DFT results

Compound; Symmetry; Case; Method; Remark; Result; measured
B27 iron monoboride; -; (001) slab, 7.9 Å film; GGA-PBE; -; vacuum work function 4.75 eV; FeB (Pnma): work function 3.6 eV
AlCoAg; I4mm, #107; (100) slab, 4.3 Å film; RPBE; doubtful: it includes the strain energy of another functional's geometry; specific surface energy 1.47 J/m^2; -
ZnCdGeO₄; Pmma, #51; -; GGA-PBE; -; formation energy per atom -1.34 eV atom⁻¹; -
SnNaP; P6₃mc, #186; (11-20) slab, 5.9 Å film; TPSS; doubtful: it includes the strain energy of another functional's geometry; specific surface energy 0.51 J/m^2; -
PdNiGeSi; -; (100) film, about 8 Å thick (on the ordered crystal's own axes); r²SCAN; -; density of states within about 0.2 eV of the Fermi energy 0.420 states/eV per atom; -
ordered Sn₀.₅Si₀.₅O₂; Cmmm, #65; -; GGA-PBE; -; computed lowest direct bandgap 1.796 eV; -
3R-niobium(IV) sulfide; -; 2D form, 5 layers; rVV10; -; density of states within about 0.2 eV of the Fermi energy 0.983 states/eV per atom; -
SnSiS3; R3c; -; SCAN; doubtful: it includes the strain energy of another functional's geometry; formation energy per atom -0.44 eV atom⁻¹; -
Li₄NF; I4₁/a, #88; (001) slab, 7.4 Å film; LAK; -; E_vac − E_VBM 2.57 eV; -
Al₂GaN₃; P6₃mc, #186; v_N⁰ (next to 1 Al and 3 Ga), 48-atom cell, from the pure elements; AM05; doubtful: it includes the strain energy of another functional's geometry; E_f 4.14 eV; -
A-type yttrium sesquioxide; P-3m1, #164; -; HSE06@PBE; -; computed E_g 5.96 eV; Y2O3 (Ia-3): band gap 5.7 eV
zinc-blende aluminum monophosphide; -; v_P⁰, 54-atom cell, Al-rich; PET-OMat-S (machine-learned potential); -; E_f 2.58 eV; -
chalcopyrite copper indium selenide; I-42d, #122; (110) slab, 6.1 Å film; WC; doubtful: it includes the strain energy of another functional's geometry; specific surface energy 0.46 J/m^2; -
ordered Si₁.₅Ge₀.₅CO₂; C2, #5; -; optB88-vdW; doubtful; effective mass of electrons 0.67 m0; -
HfGe₂Si₃N₈; Cm, #8; -; LDA; -; formation energy per atom -1.13 eV atom⁻¹; -
cesium silicofluoride; Fm-3m, #225; -; HSE06@PBE; -; computed lowest direct bandgap 9.472 eV; -
HfZrSiGeO8; I-4m2; -; SevenNet-0 (machine-learned potential); -; formation energy referenced to the I-4m2 phases of HfZrSi₂O₈ and HfZrGe₂O₈ 8.698 meV atom⁻¹; -
Cu₂SiO₄; I4₁/amd, #141; -; vdW-DF-cx; doubtful; cell volume per atom 10.2 A^3/atom; -
Cd₂AsPSe₆; -; 2D form; HSE06@PBE; doubtful; electron affinity (EA) 4.11 eV; -
ordered PbSe₀.₂Te₀.₈; R-3m, #166; -; r2SCAN+rVV10; -; computed lowest direct bandgap 0.869 eV; -
palladium ditelluride; Pa-3, #205; (111) slab, 11.4 Å film; GGA-PBEsol; -; "mean nearest-neighbour (NN) spacing 2.657 Å; extent of the slab's atomic coordinates along the surface normal 10.00 Å; minimum distance between any two atoms 2.626 Å"; -
ReRuB4; P-6m2; neutral Ru vacancy, 24-atom cell, from the pure elements; LDA; doubtful: it includes the strain energy of another functional's geometry; E_f 4.49 eV; -
ordered Hf₀.₅Ti₀.₅O₂; I4₁md, #109; -; LDA (VWN); doubtful: it includes the strain energy of another functional's geometry; formation energy referenced to the P42/mnm phases of TiO₂ and HfO₂ 21.63 meV atom⁻¹; -
ZrTiGe2Si2; F222; (110) surface, 4.3 Å film; GGA-PBEsol; -; vacuum work function 4.31 eV; -
Mg₃STe₂; P-3m1, #164; (11-20) slab, 10.0 Å film; r2SCAN+D3(BJ); doubtful: it includes the strain energy of another functional's geometry; specific surface energy 0.74 J/m^2; -
O3-NaScO2; R-3m; neutral O vacancy, 28-atom cell, from the pure elements; LAK; doubtful: it includes the strain energy of another functional's geometry; E_f 7.34 eV; -
Janus PtSSe; P3m1, #156; 2D form, 3 layers; PBE+D3(BJ); doubtful; density of states within about 0.2 eV of the Fermi energy 0.155 states/eV per atom; -
Zr₃O; P6₃22, #182; v_O⁰, 24-atom cell, O-rich; GGA-PBE; -; E_f 5.67 eV; -
orthorhombic lanthanum scandium oxide; -; (100) slab, 11.5 Å film; GGA-PBEsol; -; "mean nearest-neighbour (NN) spacing 2.114 Å; extent of the slab's atomic coordinates along the surface normal 10.38 Å; minimum distance between any two atoms 1.985 Å"; -
GaAsP₂; Cm, #8; 2D form, 1 layer; optB88-vdW; doubtful; E_vac − E_VBM 5.64 eV; -
FeCo; Imma, #74; (001) slab, 15.9 Å film; LDA; -; "density of states within about 0.2 eV of the Fermi energy 0.835 states/eV per atom; spin polarization near the Fermi level -58.90 %; maximum spin magnetic moment on a single atom 2.846 Bohr magnetons"; -
Al3NPAs; P3m1; (11-20) surface, 3.7 Å film; LDA; -; E_vac − E_VBM 5.72 eV; -